Calculated properties

[rev-vdW-DF2] the reaction Rh(CH2CHCH2)3* → Rh(CH2CHCH2)2* + CH2CHCH2* on Rh(211) precovered with 7.9 NH per nm², 1.78 nm² cell: Rh–C distance in the transition state, breaking bond = 2.23 angstrom, absolute value of the transition-state imaginary frequency, frozen slab = 159 cm^-1, Bader charge on the adsorbate in the transition state (net) = -0.43 e, ZPE correction to E_a,fwd = -0.03 eV